Computed values

1. Mn5Co2 [R-3m], (0001) surface: r²SCAN adsorption energy of O by r2SCAN -1.34 eV
2. MgCo(111) surface [Fd-3m, #227]: r²SCAN adsorption energy of O by r2SCAN -2.01 eV, adsorption energy of C by r2SCAN 1.58 eV, adsorption energy of C less that of O by r2SCAN 3.592 eV
3. Fe2MnSi [Fm-3m], (110) surface: r²SCAN adsorption energy of O by r2SCAN -1.56 eV, adsorption energy of N by r2SCAN -1.63 eV, adsorption energy of N less that of O by r2SCAN -0.066 eV
4. Pd3Se2(10-11) surface [R32, #155]: r²SCAN adsorption energy of O by r2SCAN 2.152 eV, adsorption energy of OOH by r2SCAN 4.12 eV, adsorption energy of O less that of OOH by r2SCAN -1.97 eV
5. tetragonal Fe2B(211) surface [I4/mcm, #140]: r²SCAN adsorption energy of O by r2SCAN -0.74 eV, adsorption energy of N by r2SCAN -0.66 eV, adsorption energy of N less that of O by r2SCAN 0.084 eV
6. TaBe3(0001) surface [R-3m, #166]: r²SCAN adsorption energy of O by r2SCAN -2.479 eV
7. Mo3Se4 [R-3], (10-11) surface: r²SCAN adsorption energy of O by r2SCAN 0.43 eV, adsorption energy of C by r2SCAN 3.21 eV, adsorption energy of C less that of O by r2SCAN 2.776 eV
8. Fe2TaGa [Fm-3m], (110) surface: r²SCAN adsorption energy of O by r2SCAN -2.129 eV
9. Mn4FeGa [C2/m], (001) surface: r²SCAN adsorption energy of O by r2SCAN -1.38 eV, adsorption energy of N by r2SCAN -1.61 eV, adsorption energy of N less that of O by r2SCAN -0.227 eV
10. TaCoSi [Pnma, #62]: r²SCAN (remark: −2.52 eV on another face) adsorption energy of O by r2SCAN -1.477 eV
11. YPtGe(101) surface [Pnma, #62], slab: large: r²SCAN adsorption energy of O by r2SCAN -1.391 eV
12. NdCo4Ga(10-10) surface [P6/mmm, #191]: r²SCAN adsorption energy of O by r2SCAN -1.88 eV
13. Mn5SiB2 [I4/mcm], (001) surface: r²SCAN adsorption energy of O by r2SCAN -1.144 eV
14. KLi2Cu3As2(11-20) surface [R-3m, #166], slab: large: r²SCAN adsorption energy of O by r2SCAN -1.14 eV
15. TiCo2B4(001) surface [Immm, #71]: r²SCAN adsorption energy of O by r2SCAN -0.271 eV
16. Fe8Ga(110) surface [I4/mmm, #139]: r²SCAN adsorption energy of O by r2SCAN -1.239 eV
17. FeCo4Al(310) surface [C2/m, #12]: r²SCAN adsorption energy of O by r2SCAN -0.907 eV
18. Mn3Pd5Sn2(11-20) surface [R-3m, #166]: r²SCAN adsorption energy of O by r2SCAN -0.36 eV, adsorption energy of CO by r2SCAN -1.05 eV, adsorption energy of O less that of CO by r2SCAN 0.689 eV
19. B2 CoBe(100) surface: r²SCAN adsorption energy of O by r2SCAN -1.27 eV, adsorption energy of C by r2SCAN 1.01 eV, adsorption energy of C less that of O by r2SCAN 2.285 eV
20. KBaNi4P4(010) surface [Cmmm, #65]: r²SCAN adsorption energy of O by r2SCAN -1.30 eV, adsorption energy of C by r2SCAN 3.05 eV, adsorption energy of C less that of O by r2SCAN 4.35 eV
21. Hf5CrSb2(100) surface [I4/mcm, #140]: r²SCAN adsorption energy of O by r2SCAN -3.27 eV
22. FeAg(101) surface [P4/mmm, #123]: r²SCAN adsorption energy of O by r2SCAN -0.755 eV
23. Pd6SnSb(201) surface [P4/mmm, #123]: r²SCAN adsorption energy of O by r2SCAN 1.484 eV, adsorption energy of OOH by r2SCAN 4.01 eV, adsorption energy of O less that of OOH by r2SCAN -2.53 eV
24. SrCu4F12(100) surface [Im-3, #204]: r²SCAN adsorption energy of O by r2SCAN 4.222 eV, adsorption energy of OOH by r2SCAN 4.37 eV, adsorption energy of O less that of OOH by r2SCAN -0.15 eV
25. AuBiAs(100) surface [P213, #198]: r²SCAN adsorption energy of O by r2SCAN 1.082 eV, adsorption energy of OOH by r2SCAN 3.80 eV, adsorption energy of O less that of OOH by r2SCAN -2.72 eV
26. Hf2Al3C4(0001) surface [P63/mmc, #194]: r²SCAN adsorption energy of O by r2SCAN -1.861 eV